## NbRu2Pt (P4/mmm)
r²SCAN results
length of lattice vector a: 3.920 Å
lattice constant c: 3.852 Å
mass per unit volume: 13.75 g cm⁻³
average distance from each atom to its closest neighbor: 2.748 Å

## Y3CoZn2 (P4/mmm)
r²SCAN results
net spin moment: 0.1 μB per atom

## Al6N5P (R3)
PBEsol results
formation energy: -1.2 eV atom⁻¹

## SrAg2GeS2Se2 (P1)
mBEEF results
calculated bandgap: 0.7 eV

## BaBF5 (Pmn21)
HSE03 results
calculated minimum direct band gap: 9.581 eV

## V4ZnC2As (P-6m2), -0.75% uniaxial strain along [11-20]
r²SCAN results
average transverse strain: 0.186 %

## Pu2SOF2 (P-4m2), P-4m2 order with 33% unlike pairs
HSE12 results
largest local magnetic moment (spin contribution): 4.577 μ_B

## Mg8Al (I4/mmm)
PBEsol results
single-crystal elastic constant C33: 60.22 GPa
single-crystal elastic constant C44: 27.28 GPa
Poisson's ratio (Voigt–Reuss–Hill average): 0.273
v_L (polycrystal): 6.076 km s⁻¹
v_t (polycrystal): 3.396 km s⁻¹
Debye temperature (elastic): 403.4 K

## Cd3Zn3SeTe5 (P2/m)
PBEsol+D3(BJ) results
N(E) within ~0.4 eV of E_F: 0.357 states/eV per atom

## Ni2Cu7 (Immm)
PBEsol results
average volume per atom: 11 Å³ per atom

## Co3Ni (R-3m), -3% biaxial strain in the (0001) plane
PBEsol results
strain perpendicular to the (0001) plane: 1.682 %

## Fe3Pd3Pt2Ni2 (Pm)
SevenNet-l3i5 (machine-learned potential) results
average volume per atom: 14 Å³ per atom

## NaCd2InS4 (Pmm2)
SevenNet-l3i5 (machine-learned potential) results
relative energy E_rel (reference: I-42m ordering): 49.60 meV/atom

## TiCr2B4 (Immm)
MACE-MPA-0 (machine-learned potential) results
formation energy: -0.7 eV atom⁻¹

## bromoform (CHBr3) (P6_3)
DD-RSH-CAM results
calculated bandgap: 7.2 eV

## VSb3Te8 (R-3m)
r2SCAN+D3(BJ) results
formation energy: -0.1 eV atom⁻¹

## alpha-BeCl2 (Ibam)
rev-vdW-DF2 results
hole effective mass (harmonic mean over directions): 2.901 m_e

## In5Ga2Sb7 (R3m)
SG4 results
average volume per atom: 33 Å³ per atom

## ordered GaTe0.625Se0.375 (Pm), Pm order with 36% unlike pairs
r2SCAN+D3(BJ) results
average volume per atom: 28 Å³ per atom

## AuInSe2 (R-3m)
PBEsol results
N(E) within ~0.2 eV of E_F: 0.110 states/eV per atom
single-crystal elastic constant C11: 56.66 GPa
single-crystal elastic constant C12: 30.03 GPa
single-crystal elastic constant C13: 45.87 GPa
single-crystal elastic constant C33: 200.3 GPa
single-crystal elastic constant C44: 3.05 GPa

## WAu2 (P6/mmm)
OFR2 results
average volume per atom: 16 Å³ per atom

## ordered In0.75Ga0.25N (P3m1)
PBEsol results
lowest Γ-point phonon frequency excluding acoustic modes (imaginary reported as negative): 63.36 cm^-1

## HfZrSiP (P-6m2)
PET-MAD-S 1.6 (machine-learned potential) results
Hill shear modulus: 71.19 GPa
Young's modulus E in the Hill approximation: 180.3 GPa
single-crystal elastic constant C11: 185.3 GPa
single-crystal elastic constant C12: 77.05 GPa
single-crystal elastic constant C13: 109.2 GPa
single-crystal elastic constant C33: 210.1 GPa

## Sc6HfGeN (F-43m)
PBEsol results
average volume per atom: 19 Å³ per atom